Simulation summary

Calculations on orthorhombic YFe2GaC (Cmcm) with r²SCAN yield a maximum local magnetic moment of 2.09 μB, a volume magnetization μ0M of 0.00 T, an absolute value of the spin polarization at EF of 0.00 % and an energy advantage of parallel spin alignment over the best alternative arrangement of -157 meV per magnetic atom.